DFT results

| crystal | system | functional | remark | result |
|---|---|---|---|---|
| α-cristobalite SiO2(101) surface with 4.9 single silanol groups per nm² | band of the Si-O stretch of O bonded to Si and Zr (one mode per cell) at the reacting site after the step O-SiMe3* + ZrCp(NMe2)3 → O-Zr(C5H5)(NMe2)2* + SiMe3(NMe2) (earlier: SiMe3(NMe2) binds at O-H and loses NMe2 as HNMe2), cell area 1.6 nm² | rev-vdW-DF2 | not checked against measurements; the product may have lower forms | integrated IR absorption intensity per cell, polarised along the surface normal 290 km/mol |
| hydroxylated (-111)-oriented monoclinic HfO2 surface with 2.3 × 10¹⁴ terminal and 2.3 × 10¹⁴ bridging OH per cm² | band of the O-H stretch of hydrogen-bonded OH bonded to two Hf (the lower in wavenumber of 2 such; one mode per cell) at the reacting site after the step O-H* + MoF6 → O-MoF5* + HF, cell area 1.3 nm² | DFT-PBEsol | not checked against measurements; other bonds also changed, which the equation doesn't show; the product may have lower forms; rough, from few k-points | integrated IR absorption intensity per cell, summed over both in-plane polarisations 2600 km/mol |
| OH-terminated amorphous InGaZnO4 (6.9 OH nm⁻²) | band of the bend of OH bonded to Ga (the lower in wavenumber of 2 such; one mode per cell) at the reacting site after the step O-H* + AlMe3 → O-AlMe2* + CH4, cell area 1.2 nm² | r2SCAN+rVV10 | not checked against measurements; one small patch, and a learned potential made the glass; the product may have lower forms | integrated IR absorption intensity per cell, polarised along the surface normal 22 km/mol |
| clean Cu(111) surface | band of the C-H stretch of CH3 bonded to N (mixed with the symmetric C-H stretch of CH3 bonded to Si; 2 modes per cell) at the reacting site after the step SiMe3(NMe2) → SiMe3* + NMe2*, cell area 0.9 nm² | DFT-PBEsol | not checked against measurements; the product may have lower forms | integrated IR absorption intensity per cell, polarised along the surface normal 40 km/mol |
| clean Ru(0001) surface | band of the C-C stretch of CH bonded to two C and Ru (mixed with the bend of CH bonded to two C and Ru; the highest in wavenumber of 4 such; 4 modes per cell) at the reacting site after the step RuCp2 → C10H9Ru* + H* (RuCp2 dissociates at a C-H bond of a ring), cell area 1.0 nm² | rev-vdW-DF2 | not checked against measurements; the product may have lower forms | integrated IR absorption intensity per cell, polarised along the surface normal 0.1 km/mol |
| hydroxylated α-Al2O3(1-102), with 4.1 terminal OH and 4.1 bridging OH per nm² | band of the antisymmetric Si-C stretch of CH3 bonded to Si (mixed with the rock of CH3 bonded to Si; one mode per cell) at the reacting site after the step O-H* + SiMe3(NMe2) → O-SiMe3* + HNMe2, 1.2 nm² cell | DFT-PBEsol | not checked against measurements; the product may have lower forms; rough, from few k-points | integrated IR absorption intensity per cell, summed over both in-plane polarisations 0.4 km/mol |
| (0001)-oriented β-Si3N4 with 6.0 NH2 and 6.0 NH surface species per nm² | band of the rock of NH2 bonded to Si (one mode per cell) at the reacting site after the step N-H* + SiMe3Cl → N-SiMe2Cl* + CH4, cell area 1.5 nm² | DFT-PBEsol | not checked against measurements; the product may have lower forms | integrated IR absorption intensity per cell, polarised along the surface normal 8.2 km/mol |
| Si(100)-(2×1), with one OH and one H on each dimer, and every OH on the same side of the row | band of the rock of CH3 bonded to C (mixed with the rock of CH3 bonded to N; the highest in wavenumber of 3 such; 2 modes per cell) at the reacting site after the step O-H* + Hf(NEtMe)4 → O-Hf(NEtMe)3* + HNEtMe, 1.2 nm² cell | DFT-PBEsol | not checked against measurements; the product may have lower forms; rough, from few k-points | integrated IR absorption intensity per cell, summed over both in-plane polarisations 15 km/mol |
| H-terminated 4H-SiC(0001) (one H per surface Si atom) | band of the Si-H stretch of SiH bonded to three C (5 modes per cell) at the reacting site before the step Si-H* + Hf(NMe2)4 → Si-Hf(NMe2)3* + HNMe2, cell area 1.0 nm² | DFT-PBEsol | not checked against measurements | integrated IR absorption intensity per cell, polarised along the surface normal 62 km/mol |
| hydroxylated wurtzite ZnO(0001), with 5.6 bridging OH per nm² | band of the Zn-O stretch of OH bonded to Mo and Zn (one mode per cell) at the reacting site after the step O-H* + MoO2Cl2 → O-MoO2Cl* + HCl, 1.1 nm² cell | DFT-PBEsol | not checked against measurements; the slab has an unscreened polarization field; the product may have lower forms; rough, from few k-points | integrated IR absorption intensity per cell, summed over both in-plane polarisations 3.5 km/mol |
| clean Co(0001) surface | band of the Mo-O stretch of O bonded to Co and Mo (one mode per cell) at the reacting site after the step MoO2Cl2 → MoO2Cl* + Cl*, cell area 0.8 nm² | r2SCAN+rVV10 | not checked against measurements; the product may have lower forms | integrated IR absorption intensity per cell, polarised along the surface normal 2.1 km/mol |
| clean Ir(111) surface | band of the umbrella of CH3 bonded to Al (one mode per cell) at the reacting site before the step Cl* + AlMe2* → AlMe2Cl (earlier: AlMe2Cl monomer dissociates at its bond to Cl), cell area 1.0 nm² | DFT-PBEsol | not checked against measurements | integrated IR absorption intensity per cell, polarised along the surface normal 5.1 km/mol |
| otherwise H-covered Si0.25Ge0.75(001)-2×1 | band of the antisymmetric deformation of SiH3 bonded to Si (4 modes per cell) at the reacting site after the step Si2H6(g) → SiH3* + SiH3* (at the two atoms of one dimer (bare Si and bare Si)), 2.5 nm² cell | r2SCAN+rVV10 | not checked against measurements; the product may have lower forms | integrated IR absorption intensity per cell, polarised along the surface normal 4.5 km/mol |
| otherwise H-passivated (110) surface of Ge | band of the Ge-H stretch of GeH bonded to three Ge (3 modes per cell) at the reacting site after the step BH3(g) → BH2* + H* (at two bonded surface atoms (bare Ge and bare Ge)), cell area 1.4 nm² | r2SCAN+rVV10 | not checked against measurements; the product may have lower forms | integrated IR absorption intensity per cell, polarised along the surface normal 36 km/mol |
| Si0.5Ge0.5(100) with OH bonded to each dimer's Si and H bonded to its Ge, alternating from side to side along the dimer row | band of the O-H stretch of OH bonded to Si (3 modes per cell) at the reacting site before the step O-H* + SiMe3(NMe2) → O-SiMe3* + HNMe2, cell area 1.2 nm² | DFT-PBEsol | not checked against measurements; one random arrangement of the alloy | integrated IR absorption intensity per cell, polarised along the surface normal 42 km/mol |
| hydroxylated h-La2O3(0001) slab carrying 10.0 OH groups per nm² | band of the bend of OH bonded to Hf and two La (the 3rd highest in wavenumber of 4 such; one mode per cell) at the reacting site before the step O-HfCl3* + H2O → O-HfCl2(OH)* + HCl (earlier: HfCl4 binds at O-H and loses Cl as HCl), cell area 1.2 nm² | rev-vdW-DF2 | not checked against measurements; one of several forms of this termination; less sure, as it couples to atoms that were held | integrated IR absorption intensity per cell, polarised along the surface normal 15 km/mol |